Computed values

According to RPBE//rev-vdW-DF2, the reaction Ir(cyclo[CCH2CH2CHCHCH2CH2CH])(MeCp)* → Ir(MeCp)* + cyclo[CCH2CH2CHCHCH2CH2CH]* on Ir(111) precovered with 5.0 O per nm² (1.61 nm² cell) (remark: only an estimate, as no saddle converged; the clean surface's cell may differ in width; the clean surface's value is doubtful) has an ETS(covered) − ETS(clean), both relative to the gas phase of 1.52 eV. According to rev-vdW-DF2, N2H4* → 2 NH2* on acac-precovered Rh(111) (1.3 acac/nm²) (1.57 nm² cell, acac: acetylacetonate) (remark: this method missed its lab check on clean surfaces' barriers; the clean surface's cell may differ in width) has an ETS(covered) − ETS(clean), both relative to the gas phase of -0.12 eV. According to optB88-vdW//rev-vdW-DF2, the reaction NH3* + F* → NH2* + HF* on Mo(110) precovered with 10.7 F per nm² (1.12 nm² cell) (remark: the same calculation in rev-vdW-DF2 missed its lab check on clean surfaces' barriers; the layer has a lower arrangement that the search missed; the layer rearranges into a higher form than its reference, and a lower one may exist) has an ETS(covered) − ETS(clean), both relative to the gas phase of 0.17 eV. According to RPBE//rev-vdW-DF2, the reaction CO* → C* + O* on Al-terminated θ-CuAl2(001) precovered with 10.9 O per nm² (1.46 nm² cell) (remark: the layer has a lower arrangement that the search missed; the saddle has no imaginary mode on a rigid slab; the surface itself rearranges; the layer rearranges into a higher form than its reference, and a lower one may exist; may include a further rebuilding of the surface; the saddle is mainly another motion than the bond's breaking) has an ETS(covered) − ETS(clean), both relative to the gas phase of 0.17 eV. At the r²SCAN+rVV10//rev-vdW-DF2 level, the reaction Ru(acac)2(CO)2* → Ru(acac)2(CO)* + CO* on Ru(0001) precovered with 1.9 acac per nm² (1.59 nm² cell, acac: acetylacetonate) (remark: the same calculation in rev-vdW-DF2 missed its lab check on clean surfaces' barriers; the saddle has no imaginary mode on a rigid slab; it binds differently on the clean surface) shows an ETS(covered) − ETS(clean), both relative to the gas phase of 1.12 eV. At the r²SCAN+rVV10//rev-vdW-DF2 level, the reaction NiCl* → Ni* + Cl* on Al/Ni-terminated NiAl(110) precovered with 7.5 Al(CH3) per nm² (0.94 nm² cell) (remark: the same calculation in rev-vdW-DF2 missed its lab check on clean surfaces' barriers; the barrier may be too high, as the path starts above the reactants' lowest state; the layer rearranges into a higher form than its reference, and a lower one may exist; a reactant or product has no intact minimum) shows an ETS(covered) − ETS(clean), both relative to the gas phase of 0.68 eV.